O adatom on a freestanding SnO monolayer / r²SCAN+rVV10+SOC (remark: at one charge the adatom has sunk in, nearly as a split interstitial; such values missed their lab check) / (2−/0) thermodynamic transition level above the valence band edge 2.28 eV / (2−/0) thermodynamic transition level below the conduction band edge 1.13 eV / position of the 0/-2 defect transition level relative to E_vac -3.58 eV